Crystal & Symmetry & System & Functional & Result & experiment \\
\hline
GaIn$_{4}$As$_{2}$Sb$_{3}$ (010) & Cm & film 4.4 angstroms in thickness & PBEsol+D3 & EA 3.55 eV & - \\
L1₂-ordered Pt$_{3}$Ag & - & - & PBE & ρ$_{calc}$ 18.02 g cm⁻³; average nearest-neighbor distance ⟨d$_{NN}$⟩ 2.827 Å; a 3.998 Å; mean bond length at the Pt site for 12-fold coordination 2.827 Å; mean bond length at the Ag site for 12-fold coordination 2.827 Å & a = 3.89 Å (L1_2) \\
ordered ZnSe$_{0.5}$Te$_{0.5}$ (11$\bar{2}$0) & P3m1 & film 4.1 angstroms in thickness & HSE06 & calculated band gap 3.66 eV & bulk ZnSe0.5Te0.5 (alloy, F-43m): band gap 2.3 eV \\
rock-salt hafnium(III) nitride & Fm$\bar{3}$m & - & LDA & electronic DOS in a window of about ±0.2 eV centered on the Fermi energy 0.294 states/eV per atom; mean Fermi velocity ⟨v$_{F}$⟩ 11.20 10⁵ m/s & - \\
TiZrGe$_{2}$O$_{8}$ & Immm & - & PBEsol & mean bond length at the Zr site for 6-fold coordination 2.062 Å & - \\
ScInAl2N4 & P3m1 & neutral Al vacancy (site 2 of 2), 32-atom cell, from the pure elements & r2SCAN & E$_{f}$ 8.61 eV & - \\
gamma-MoC & P-6m2 & - & PBE & electronic DOS in a window of about ±0.4 eV centered on the Fermi energy 0.229 states/eV per atom & - \\
SnPtS4 & P2/m & under -2.25% of biaxial strain in the (001) plane ({10-10} on the underlying hexagonal axes) & LDA & calculated largest gap near E$_{F}$ 0.560 eV; calculated electronic gap between occupied and empty levels 0.560 eV & - \\